DFT results

Compound & Space group & System & Method & Result \\
\hline
tetragonal PtRh$_{4}$Ti$_{5}$ & #123 & - & HSE06 & density of states within about 0.2 eV of the Fermi level 0.827 states/eV per atom \\
CaCu2Sn2 & C2/m & on the lattice of SrCu2Sn2 & HSEsol+SOC & theoretical band gap 0.00 eV \\
IrNiSi2 & Pmn21 & - & optB88-vdW & formation energy -0.55 eV per atom \\
monoclinic SnPb$_{2}$O$_{6}$ & #12 & - & WC & volume 14.0 Å³ per atom \\